First-principles data

r2SCAN+rVV10 with HSE06 band edges gives a nickel atom occupying a germanium lattice site (NiGe) in orthorhombic germanium monosulfide in Pnma, orthorhombic (remark: further charges may be stable) a transition level above valence band (0/-1) of 0.95 eV, a transition level below conduction band (0/-1) of 0.74 eV, a transition level above valence band (-1/-3) of 1.25 eV and a transition level below conduction band (-1/-3) of 0.44 eV.
r2SCAN meta-GGA gives ZrCu$_2$F$_8$(001) surface in I222, orthorhombic (Cu termination above 2 F) a moment within spheres of topmost atoms (Cu) of 0.75 μB.